DFT-r2SCAN predicts that the coincidence interface of Rh(111) with Al-terminated α-Al2O3(0001) (matched at 3:1 surface cells, rotated by 30°, Al2O3 strained by -2.2% and -2.2%) (remark: this method missed its lab check; an idealized interface) has an adhesion energy of 1.43 J m-2. DFT-PBEsol predicts that the hcp Ru(0001) / B20 PdAl(001) junction (listed from the bottom up, matched at 15:4 surface cells, strained by up to 1%, each crystal's close-packed rows turned from the last one's by 7°) (remark: the same calculation in r2SCAN missed its lab check; an idealized interface) has a work of adhesion between lower Ru and upper PdAl of 3.21 J m-2. DFT-r2SCAN gives the fcc Cu(111)/FeB-type HfSi(010) interface (listed from the bottom up, matched at 12:2 surface cells, strained by up to 2.3%, each crystal's close-packed rows turned from the last one's by 1°) (remark: this method missed its lab check; an idealized interface) a work of adhesion between lower Cu and upper HfSi of 2.63 J m-2. RPBE gives the bcc Mo(110) / bcc W(110) junction (the lowest in energy of 3 small samples, listed from the bottom up, strained by up to 0.3%, close-packed rows parallel, with about 25% of the atoms exchanged at random between the two interfacial planes) (remark: the same calculation in r2SCAN missed its lab check; the mixing is imposed, and needn't be stable) a Wad (W on Mo, demixing energy included) of 5.78 J m-2. DFT-PBEsol gives the bcc Mo(001) / Al-terminated CsCl-type RuAl(001) junction (listed from the bottom up, strained by up to 2.8%, close-packed rows parallel) (remark: the same calculation in r2SCAN missed its lab check; an idealized interface) a work of adhesion between lower Mo and upper RuAl of 4.42 J m-2. DFT-r2SCAN gives the bcc W(110) / C54 TiSi2(001) junction (listed from the bottom up, matched at 11:4 surface cells, strained by up to 1.7%, each crystal's close-packed rows turned from the last one's by 12°, with a the shortest axis and c the longest) (remark: this method missed its lab check; an idealized interface) a work of adhesion between lower W and upper TiSi₂ of 4.32 J m-2. RPBE gives the fcc copper (111) junction with a 4-atomic-plane hcp titanium (0001) liner (listed from the bottom up, matched at 4:3:4 surface cells, strained by up to 0.4%, each crystal's close-packed rows turned from the last one's by 30° then 30°, the two leads twinned) (remark: the same calculation in r2SCAN missed its lab check; an idealized interface) a Wad of the Ti/upper Cu interface of 2.73 J m-2. DFT-r2SCAN predicts that the fcc Rh(111) / L10 TiAl(101) junction (listed from the bottom up, matched at 13:6 surface cells, strained by up to 1%, each crystal's close-packed rows turned from the last one's by 16°) (remark: this method missed its lab check; an idealized interface) has a work of adhesion between lower Rh and upper TiAl of 4.67 J m-2.